First-principles data

| crystal | symmetry | system | method | remark | result |
|---|---|---|---|---|---|
| tetragonal CuAlGe2P4 | I-4, No. 82 | - | r²SCAN | - | elastic shear modulus 58 GPa; Young's modulus E 143 GPa |
| MoO2Cl2 | C2/m | - | an independent-particle absorption spectrum (r2SCAN, shifted to HSE06's gap) | - | theoretical absorption onset relative to the band gap 0.53 eV; birefringence at a wavelength of 589 nm 0.355; RI at 589 nm 2.26 |
| K2Cu3Se3 | Cmc21 | (130) surface | r2SCAN+rVV10 | perhaps lowered by a distortion | γ_surf 0.31 J/m2 |
| tetragonal yttrium pyrogermanate (Y2Ge2O7) | P43212, No. 96 | - | the Bethe-Salpeter equation (on r2SCAN's bands) | - | Bethe-Salpeter binding energy E_b of the first singlet exciton 0.565 eV; singlet–triplet exchange splitting of the lowest exciton 152.5 meV; oscillator strength of the first bright exciton along its strongest polarization direction 2.6 per nm³; total oscillator strength f_tot of the first bright exciton 0.87 per nm³; energy spacing from the lowest singlet exciton (S_1) to the first nondark one 0.000 meV; energy offset ΔE of the lowest optically bright exciton from the lowest singlet state 0.000 meV |